Calculated properties

| Formula | Symmetry | System | Method | Remark | Result |
|---|---|---|---|---|---|
| HF-facilitated reaction of water with SiH3-F that breaks the Si–F bond in aqueous solution | - | 1 M etchant, 3 more waters treated explicitly, associative channel | DLPNO-CCSD(T)/CBS//B3LYP-D4 plus ωB97M-V/SMD solvation | this method missed its lab check | ΔG of the product complex vs. separated reactants (25 °C) 48.2 kJ mol⁻¹ |
| amorphous In-Ga-Zn oxide (In:Ga:Zn = 2:1:1) | - | O atom (neighbours Ga at 1.89 Å (which has 5 O), In at 2.14 Å (6 O), In at 2.18 Å (6 O), In at 2.48 Å (6 O)), defect-free, quenched sample 8 | r2SCAN | not checked against measurements; a learned potential made the glass | initial-state O 1s core-level shift (CLS) from the mean O binding energy in the defect-free film -0.05 eV |
| crystalline InGaZnO4 (R3m) containing 4.9×10²⁰ cm⁻³ of substitutional Ti on 4% of the Zn positions | - | crystalline, separate Ga and Zn layers, periodic dopants (q = 0), undoped r2SCAN cell, w/o SOC | r2SCAN | not checked against measurements | electron Fermi energy referenced to the conduction band edge 1.109 eV |
| 2H-MoSe2 (P63/mmc) with F on 2.08% of the Se sites (6.7×10²⁰ cm⁻³) | - | bulk layered crystal, periodic array of neutral dopants, at the undoped r2SCAN+rVV10 lattice, site symmetry m, no spin-orbit coupling | r2SCAN on r2SCAN+rVV10 geometries | not checked against measurements; another form is close in energy, and other methods may prefer it | calculated average position of the spin-majority impurity-derived gap band with respect to the valence band top 0.32 eV; calculated bottom of the majority-spin impurity band in the band gap, measured from the valence band maximum 0.28 eV; calculated E_top − E_VBM of the majority-spin in-gap impurity band 0.34 eV; proportion of majority-spin in-gap impurity band states occupied by electrons 100 %; degree of localisation on F of the majority-spin impurity band in the gap 5 %; degree of localisation of the majority-spin in-gap impurity band on the atoms neighbouring F 62 % |
| reaction ZrCpCl3(g) + 23/3 SiH2Cl2(g) → ZrSi2(s) + 17/3 SiCl2(g) + 5/2 C2H4(g) + 5/3 H2(g) + 7 HCl(g) | - | - | RPBE//rev-vdW-DF2 | this method missed its lab check, putting depositions too far uphill | electronic energy change of the reaction, ΔE 13.40 eV; Gibbs free energy change at 200 °C for gaseous reactants and products each at 1 bar 7.66 eV; Gibbs free energy change at 300 °C for gaseous reactants and products each at 1 bar 6.51 eV; Gibbs free energy change at 400 °C for gaseous reactants and products each at 1 bar 5.37 eV |
| hexagonal La2O3 | No. 164 | fluorine on the oxygen site, 6-fold La-coordinated O site, mean distance 2.73 Å, total magnetic moment 1 μB for q = 0 and 0 μB for q = -1, metastable configuration for q = -1 | HSE06 | such values missed their lab check | relaxation energy in charge state 0, from the equilibrium geometry of charge state -1 0.73 eV; Huang–Rhys factor S for relaxation in charge state 0 from the geometry of charge state -1 23; effective phonon energy ħΩ in charge state 0, along the 0/-1 configuration coordinate 23 meV; effective phonon energy ħΩ in charge state -1, along the 0/-1 configuration coordinate 22 meV |
| a-InGaO (In:Ga = 2:1) | - | In atom (bonded to 7 O at 2.11 to 2.46 Å), sample 5, generated by quenching, no defect introduced | HSE06 on r2SCAN geometries | such values missed their lab check, which had only other elements; a learned potential made the glass | C_Q(¹¹⁵In) 129 MHz |
| Ga2Se3 monolayer in the α-In2Se3 structural family | - | at +1% biaxial strain, in a form with both metals fourfold, on the polar form's lattice | r2SCAN | not checked against measurements | energy relative to the polar phase -4.32 meV per 5-atom cell |
| 2H-WSe2 | P63/mmc | N on Se's site next to Nb on W's site, 2H polytype, at the measured lattice, charge -1, Cs symmetry, local vibrational mode: the highest of 3 | HSE06 | - | harmonic wavenumber 602 cm-1 |
| Nb2O5 (amorphous) | - | reaction Nb-O + H2S → Nb-SH + H-O of one molecule with one Nb-O bond, 2-bond average, typical sites | rev-vdW-DF2 on r2SCAN+rVV10 geometries | barely checked against measurements; a learned potential made the glass; probably about 0.2 eV too low, to judge by coupled cluster on molecules; the search is unsure in glasses with a metal; many such bonds gave no path; the molecule may have easier ways to react; at some sites the attacked bond doesn't fully break | transition-state energy relative to the gas-phase molecule and pristine glass 0.91 eV |
| S-doped AlP (F-43m, 6.25% of P sites substituted, 1.5×10²¹ cm⁻³) | - | periodic neutral impurities, r2SCAN lattice of the undoped host | r2SCAN | the same calculation in HSE06 missed its lab check | relative shift in the optical (conductivity) effective mass caused by the spin–orbit interaction (undoped host, rigid-band model, matched electron concentration) 0.0 % |
| the reaction CCHCH2CHC* → CCHCHCHC* + H* on Pt(111) | - | - | harmonic transition-state theory on r2SCAN+rVV10//rev-vdW-DF2 | the same calculation in rev-vdW-DF2 missed its lab check on barriers | base-10 logarithm of the forward reaction rate constant in s⁻¹ at 200 °C 1.8; base-10 logarithm of the forward reaction rate constant in s⁻¹ at 300 °C 3.8; base-10 logarithm of the forward reaction rate constant in s⁻¹ at 400 °C 5.2; log10 of the reverse rate constant in s⁻¹ at 300 °C, per site at unit coverages 3.3 |
| single-layer SnS-type Si2SSe with upper Si/S and lower Si/Se atoms | - | undistorted form, cell fixed to the polar phase | HSE06 on r2SCAN+rVV10 geometries | not checked against measurements | energy difference ΔE relative to the polar phase 1331.33 meV per 4-atom cell |
| a-GaZnO (Ga:Zn = 1:1) | - | O atom (bonded to 3 Ga; 3.47 Å from the defect) at interstitial H (charge -1; as a hydroxyl; nearest metals Ga at 2.3 Å, Zn at 2.4 Å, Zn at 2.6 Å, Zn at 2.7 Å and Zn at 2.9 Å) | r2SCAN | not checked against measurements; a learned potential made the glass; metals trap two of the electrons; without the cell's charged background, about 0.2 eV higher per unit of positive charge; with the core hole its sign may differ | initial-state O 1s core-level shift (CLS) from the mean O binding energy in the defect-free film -0.19 eV; initial-state O 1s core-level shift (CLS) from the same atom's binding energy in the pristine structure -0.33 eV |
| the reaction Cu(P(CH3)3)(Cp)* → Cu(cyclo[CCHCHCHCH])(P(CH3)3)* + H* on Al/Cu-terminated θ-CuAl2(101) | - | - | RPBE//rev-vdW-DF2 | - | transition-state energy relative to the gas-phase reactant 0.86 eV |
| Al3 In1 P4 | No. 215 | iodine on the phosphorus site, alloy with an ordered atomic arrangement | r2SCAN with HSE06 band edges | the host's gap may be too narrow | (0/2+) defect level above the top of the valence band 1.98 eV; (0/2+) defect level below the bottom of the conduction band 0.42 eV |